At the optB88-vdW//r2SCAN+rVV10 level, the reaction [C12H28NSi]* + Ru(EtCp)2 → EtCp* + [C12H28NSi]Ru(EtCp)* (Ru(EtCp)2 = bis(ethylcyclopentadienyl)ruthenium) at a full inhibitor layer of (dimethylamino)dimethyl(octyl)silane (bound by SiMe2(nOct)(NMe2) → SiC12H28N* + ½ H2; 1.9 per nm²), less one molecule per cell, on clean ruthenium (0001) surface (1.57 nm² supercell) (remark: not checked against measurements; a structure isn't fully relaxed; from a constrained structure, not a true saddle; the reference layer relaxed to a lower form) shows an energy of the transition state with respect to the separated reactants of 3.15 eV and a transition-state energy relative to the adsorbed state of 4.43 eV.

At the rev-vdW-DF2//r2SCAN+rVV10 level, the reaction MoO2Cl2 → MoO2Cl* + Cl* at a full inhibitor layer of benzaldehyde (bound by benzaldehyde → benzaldehyde*; 2.2 per nm²), less one molecule per cell, on clean (100)-oriented TiN surface (1.78 nm² supercell) (remark: not checked against measurements) shows an energy of the transition state with respect to the separated reactants of -3.04 eV, a transition-state energy relative to the adsorbed state of 1.01 eV, a ΔE‡ shift of the TS level by the inhibitor (inhibited − uninhibited, best site on each) of 0.21 eV and a reaction energy to the adsorbed products, relative to the separated reactants of -3.21 eV.

According to optB88-vdW//r2SCAN+rVV10, the reaction Hf(NMe2)4 → C8H23HfN4* + H* (by C-H scission; Hf(NMe2)4 = tetrakis(dimethylamido)hafnium) at a full inhibitor layer of diethyl disulfide (bound by Et2S2 → 2 C2H5S*; 2.7 per nm²), less one molecule per cell, on bare W(110) (1.48 nm² cell) (remark: not checked against measurements; an unconfirmed saddle) has an energy of the transition state with respect to the separated reactants of -0.36 eV, a transition-state energy relative to the adsorbed state of 0.78 eV and a ΔE‡ shift of the TS level by the inhibitor (inhibited − uninhibited, best site on each) of 2.57 eV.

According to rev-vdW-DF2//r2SCAN+rVV10, the reaction [C4H9S]* + Ru(EtCp)2 → EtCp* + [C4H9S]Ru(EtCp) (Ru(EtCp)2 = bis(ethylcyclopentadienyl)ruthenium) at a full inhibitor layer of butanethiol (bound by BuSH + NH2* → C4H9S* + NH3; 3.4 per nm²) on Si(100)-(2×1) with one Si–NH2 and one Si–H per dimer and all Si–NH2 sites along the same edge of the row (1.18 nm² supercell) (remark: not checked against measurements; from a constrained structure, not a true saddle) has an energy of the transition state with respect to the separated reactants of 4.23 eV and a transition-state energy relative to the adsorbed state of 4.85 eV.

According to rev-vdW-DF2//r2SCAN+rVV10, the reaction Ru(EtCp)2 → C14H17Ru* + H* (by C-H scission; Ru(EtCp)2 = bis(ethylcyclopentadienyl)ruthenium) at a full inhibitor layer of butyltrihydroxysilane (bound by Si(nBu)(OH)3 → SiC4H11O3* + ½ H2; 5.4 per nm²), less one molecule per cell, on clean copper (111) surface (1.48 nm² supercell) (remark: not checked against measurements; a higher saddle may lie on the way; an unconfirmed saddle; the inhibitors move aside, over an unknown barrier; the reference layer relaxed to a lower form) has an energy of the transition state with respect to the separated reactants of 2.71 eV, a transition-state energy relative to the adsorbed state of 3.19 eV and a ΔE‡ shift of the TS level by the inhibitor (inhibited − uninhibited, best site on each) of 2.37 eV.

At the HSE06-D3(BJ)//r2SCAN+rVV10 level, the reaction Hf(NMe2)4 → HfC8H24N4(H)* (in which the surface's O-H bond parts, with what it took from the surface in brackets; Hf(NMe2)4 = tetrakis(dimethylamido)hafnium) at a full inhibitor layer of 1-hexyne (bound by BuCCH + OH* → C6H9* + H2O; 5.0 per nm²) on amorphous HfO2 with 6.7 OH per nm² (1.19 nm² cell) (remark: not checked against measurements; a higher saddle may lie on the way; an unconfirmed saddle; one patch of a glass that a learned potential made; the inhibitors move aside, over an unknown barrier) shows an energy of the transition state with respect to the separated reactants of 2.22 eV and a transition-state energy relative to the adsorbed state of 3.00 eV.

At the optB88-vdW//r2SCAN+rVV10 level, the reaction [C2H5O]* + MoCl5 → Cl* + [C2H5O]MoCl4 at a full inhibitor layer of ethanol (bound by EtOH + OH* → C2H5O* + H2O; 4.5 per nm²) on hydroxylated monoclinic ZrO2(-111), with 4.5 bridging OH per nm² (1.33 nm² cell) (remark: not checked against measurements; from a constrained structure, not a true saddle; the top may be a constrained point on the way into the layer) shows an energy of the transition state with respect to the separated reactants of -0.60 eV.

According to optB88-vdW//r2SCAN+rVV10, the reaction MoO2Cl2 → MoO2Cl* + Cl* at a full inhibitor layer of aniline (bound by aniline → C6H6N* + H*; 3.6 per nm²) on adsorbate-free (111) surface of CoSi2 whose outermost trilayer is Si-Co-Si (1.10 nm² supercell) (remark: not checked against measurements; from a constrained structure, not a true saddle; the inhibitors move aside, over an unknown barrier; the top may be a constrained point on the way into the layer) has an energy of the transition state with respect to the separated reactants of 0.06 eV and a ΔE‡ shift of the TS level by the inhibitor (inhibited − uninhibited, best site on each) of 2.50 eV.

According to ωB97M-V//r2SCAN+rVV10, the reaction O-H* + RuCpEt(CO)2 → O-Ru(C5H5)(CO)2* + C2H6 (RuCpEt(CO)2 = dicarbonyl(cyclopentadienyl)(ethyl)ruthenium) at a full inhibitor layer of bis(dimethylamino)dimethylsilane (bound by SiMe2(NMe2)2 + H* → SiC4H12N* + C2H7N; 2.1 per nm²) on amorphous SiO2 with 4.1 OH per nm² (1.45 nm² cell) (remark: not checked against measurements; a structure isn't fully relaxed; from a constrained structure, not a true saddle; one patch of a glass that a learned potential made; the slab has a lower form) has an energy of the transition state with respect to the separated reactants of 2.85 eV, a transition-state energy relative to the adsorbed state of 3.68 eV and a ΔE‡ shift of the TS level by the inhibitor (inhibited − uninhibited, best site on each) of 2.79 eV.

According to HSE06-D3(BJ)//r2SCAN+rVV10, the reaction O-[C10H23Si]* + MoO2Cl2 → O-MoOCl2(O[C10H23Si])* at a full inhibitor layer of (dimethylamino)dimethyl(octyl)silane (bound by SiMe2(nOct)(NMe2) + H* → SiC10H23* + C2H7N; 2.7 per nm²), less one molecule per cell, on amorphous Al2O3 surface bearing 7.2 OH groups per nm² (1.11 nm² supercell) (remark: not checked against measurements; one patch of a glass that a learned potential made; the slab has a lower form) has an energy of the transition state with respect to the separated reactants of 0.35 eV, a transition-state energy relative to the adsorbed state of 0.99 eV and a reaction energy to the adsorbed products, relative to the separated reactants of -1.03 eV.

At the optB88-vdW//r2SCAN+rVV10 level, the reaction HfCl4 → HfCl3* + Cl* at a full inhibitor layer of aniline (bound by aniline + OH* → C6H6N* + H2O; 4.9 per nm²), less one molecule per cell, on hydroxylated wurtzite ZnO(0001), with 5.6 bridging OH per nm² (1.44 nm² cell) (remark: not checked against measurements; from a constrained structure, not a true saddle; the polar slab has an unscreened field; the top may be a constrained point on the way into the layer) shows an energy of the transition state with respect to the separated reactants of 0.40 eV.

According to optB88-vdW//r2SCAN+rVV10, the reaction O-[C3H9Si]* + TiCl4 → O-TiCl3* + [C3H9Si]Cl at a full inhibitor layer of (dimethylamino)trimethylsilane (bound by SiMe3(NMe2) + H* → SiC3H9* + C2H7N; 3.4 per nm²) on amorphous TiO2 surface bearing 4.1 OH groups per nm² (1.46 nm² supercell) (remark: not checked against measurements; one patch of a glass that a learned potential made) has an energy of the transition state with respect to the separated reactants of 0.33 eV, a transition-state energy relative to the adsorbed state of 1.32 eV, a reaction energy to the adsorbed products, relative to the separated reactants of -0.92 eV and an overall reaction energy, separated reactants to separated products of -0.33 eV.